DFT (LDA) run on PtSnHfS₆ (P3m1), germanium replacing tin, 1/4 substitution (remark: doubtful: it includes the strain energy of another functional's geometry) finished: substitution energy = 0.54 eV
DFT-PBEsol run on Al₄Ir₅Ta (P4/mmm), niobium replacing tantalum, 1/4 substitution finished: substitution energy = 0.05 eV
DFT-PBEsol run on Sn₄Sb₃Te (Cmmm), iodine replacing tellurium, 1/4 substitution finished: substitution energy = -0.21 eV
PET-OMat-S+D3(BJ) (machine-learned potential) run on Ga₃CuAs₂Te₂ (P4̄m2), bismuth replacing arsenic, 1/8 substitution finished: substitution energy = 1.00 eV
BEEF-vdW run on As₂Se₃ (C2/m), cobalt replacing arsenic (3-fold site), 1/12 substitution finished: substitution energy = 0.56 eV
r2SCAN+D3(BJ) run on SnPdSe₄ (C2/m), tellurium replacing selenium (next to 2 Pd and 1 Sn), 1/24 substitution finished: substitution energy = 0.19 eV
DFT (r2SCAN) run on α-Zn₃BPO₇, sulfur replacing oxygen (site 1 of 9), 1/28 substitution finished: substitution energy = 3.14 eV
DFT-PBEsol run on Sc₄Sb₂AsTe (P2/m), gallium replacing scandium (next to 2 As, 3 Sb and 1 Te), 1/16 substitution finished: substitution energy = 2.80 eV
hybrid DFT (HSE06) run on A15 V3Pd (Pm-3n), W substituting for Pd, 1 in 8 finished: substitution energy = -0.28 eV
PET-MAD-S 1.6 (machine-learned potential) run on Pd20Te7 (R-3), Au substituting for Pd (site 3 of 4), 1 in 20 finished: substitution energy = 0.66 eV
SG4 run on La4GePTe2 (P2/m), Br substituting for P, 1 in 4 (remark: doubtful: it includes the strain energy of another functional's geometry) finished: substitution energy = -0.07 eV
hybrid DFT (HSE06) run on CuIr₇ (Fm3̄m), gold replacing copper, 1/4 substitution finished: substitution energy = 1.33 eV